First-principles data

Q: What does r²SCAN give for Pb3Ba2Tl2F12 (space group C2/m, #12)?
A: The decomposition energy (negative if stable) is 24 meV per atom.